Simulation summary

[r²SCAN] orthorhombic InAl₇N₂P₆ [Pmm2, orthorhombic], uniaxially strained by +1.2% along [010]: energy relative to the unstrained structure = 1.223 meV per atom, uniaxial stress (tension positive) = 1.819 GPa